Calculated properties

| formula | symmetry | method | energy of formation [eV per atom] |
|---|---|---|---|
| Ru4CSi3 | R3 | MACE-MPA-0 (machine-learned potential) | -0.23 |
| MgSnO2 | P4mm | vdW-DF-cx | -1.86 |